Calculated properties

1. hexagonal LaPdP (P6_3/mmc): phonons alone in PBEsol, at 300 K electron mean free path at 300 K 11.4 nm
2. Na3PO3S (R3c): HSE06 calculated smallest valence-to-conduction band separation at the same k-point 5.56 eV
3. trigonal KSrPt2P2 (P-3m1): r²SCAN+rVV10 mean atomic volume 23 Å³/atom
4. orthorhombic PbMgSi2Se6 (Fdd2): r²SCAN+rVV10 mean atomic volume 27 Å³/atom